DFT results

Calculations on triclinic ordered Hf$_{0.5}$Zr$_{0.25}$Ti$_{0.25}$Cl$_{4}$ (No. 1) with hybrid DFT (HSE06) (remark: doubtful: it includes the strain energy of another functional's geometry) yield an E$_{mix}$ (ref. HfZrCl$_{8}$ and HfTiCl$_{8}$, both P-1) of 0.500 meV per atom.